Calculations on rhombohedral WV3Nb2 in R-3m, No. 166 with r2SCAN (remark: metallic, and in good metals electrons carry most of the heat) yield a Pugh's ductility index (B/G) of 2.83, a longitudinal wave velocity of 5.86 km s⁻¹, a shear sound velocity of 2.87 km s⁻¹, a Debye sound velocity vD of 3.22 km s⁻¹, a T_Debye of 384 K and a κph,min of 1.0 W/(m·K). Calculations on CsMnAs in P4/nmm with r2SCAN+rVV10 yield a Pugh's ductility index (B/G) of 1.27, a longitudinal wave velocity of 3.13 km s⁻¹, a shear sound velocity of 1.94 km s⁻¹, a Debye sound velocity vD of 2.14 km s⁻¹, a T_Debye of 209 K and a κph,min of 0.42 W/(m·K). With r2SCAN, we obtain for tetragonal AuCoBaP in P4/nmm, No. 129 (remark: metallic, and in good metals electrons carry most of the heat) a Pugh's ductility index (B/G) of 2.27, a longitudinal wave velocity of 3.80 km s⁻¹, a shear sound velocity of 2.00 km s⁻¹, a Debye sound velocity vD of 2.23 km s⁻¹, a T_Debye of 240 K and a κph,min of 0.56 W/(m·K). With r2SCAN, we obtain for ScTi2Zn9 in R-3m (remark: metallic, and in good metals electrons carry most of the heat) a Pugh's ductility index (B/G) of 1.53, a longitudinal wave velocity of 5.48 km s⁻¹, a shear sound velocity of 3.24 km s⁻¹, a Debye sound velocity vD of 3.59 km s⁻¹, a T_Debye of 432 K and a κph,min of 1.1 W/(m·K).